Crystal & Space group & Theory & Remark & A$_{FS}$ (sum of spin-up and spin-down) [Å⁻²] & Mean Fermi velocity v$_F$ [×10⁵ m/s] & g(E$_F$), electronic density of states per atom at the Fermi level [states/(eV atom)] \\
\hline
W2CoB2 & Immm & PBEsol & not checked against measurements & 28.5 & 4.18 & 0.484 \\